Computed values

| Formula | System | Method | Remark | Relative Gibbs energy of the pre-reactive complex (25 °C, separated reactants as zero) [kJ/mol] | Free energy of TS1 (Si–O formation with H transfer) relative to the isolated reactants at 25 °C [kJ/mol] | Relative Gibbs energy of intermediate 1 (adduct, 25 °C, separated reactants = 0) [kJ/mol] | Gibbs free energy of the second transition state (H transfer) relative to the separated reactants at 25 °C [kJ/mol] | Free energy of intermediate 2 (an adduct) with respect to the isolated reactants at 25 °C [kJ/mol] | Relative Gibbs energy of TS3 (Si-N scission, 25 °C, separated reactants = 0) [kJ/mol] |
|---|---|---|---|---|---|---|---|---|---|
| aqueous cleavage of the Si-N bond of SiCl(OH)2-NHSiH3 (a cluster model of nitride with leftover Cl) by OH⁻ with N(CH3)4⁺ | 3 further explicit waters, etchant at 1 mol/L, its parts already together, associative path | PBE0-D3(BJ)/SMD//B3LYP-D4 | this method missed its lab check | -35.5 | 28.3 | -26.0 | 33.9 | 7.5 | 13.9 |